At the LAK on r²SCAN geometries level, a Ga atom (bonded to 4 O at 1.82 to 1.87 Å) (the highest in coupling of 3 such) in Ga2O3 in the amorphous phase (pristine structure from quench run 2) (remark: such values missed their lab check; a learned potential made the glass) shows a ⁷¹Ga QCC (C_Q) of 18.4 MHz.